YBaB₁₂ (P4/mmm), neutral B vacancy (VB) (site 1 of 3), relative to the pure elements, supercell of 28 atoms / WC (remark: doubtful: it includes the strain energy of another functional's geometry) / defect formation enthalpy ΔH_f: 4.3 eV
Pt2Ag3 (P42/m), (110) surface, 8.9 Å film / SevenNet-0 (machine-learned potential) / E_surf: 1.4 J m⁻²
Al₃PdCo₂(110) (P4/mmm), 5.9 Å thick layer / HSE12s (remark: doubtful: it includes the strain energy of another functional's geometry) / E_surf: 0.6 J m⁻²
Nb₄Ba₅LiO₁₅ (R3̄m), neutral Ba vacancy (VBa) (site 1 of 3), relative to the pure elements, supercell of 25 atoms / DFT-LDA (remark: doubtful: it includes the strain energy of another functional's geometry) / defect formation enthalpy ΔH_f: 7.3 eV
ZnCaTeO₅(110) (C2/c), 10.1 Å thick layer / MACE-MPA-0 (machine-learned potential) / E_surf: 0.6 J m⁻²
Al₅CuRu₄, (110)-oriented film, approximately 9 Å thick, {310} in cubic notation / BEEF-vdW / workfunction: 4.5 eV
AgCuPt₄ (I4̄m2) / GGA-PBEsol / average volume per atom: 16 Å³ per atom
V₂TiHfO₈(010) (Cmmm), 9.9 Å thick layer / HSE06 hybrid DFT / net magnetization: 0.2 μB per atom